Calculated properties

Cd2SeTe in #160, under biaxial strain of +1% in the (0001) plane by HSE06@PBE => calculated E_g 0.80 eV
zincblende GaSb in #216 by PBE0 => calculated E_g 0.94 eV [observed: band gap = 0.75 eV (zincblende, 300 K)]
NaSr2O6Br in Fm-3m, on the lattice of NaSr2O6I by HSE06@PBE => calculated E_g 2.61 eV
CuPt-ordered GaAlAs2 in #160 by PBEsol0 (remark: doubtful: the k-mesh, or the interpolation on it, may be too coarse) => calculated E_g 2.25 eV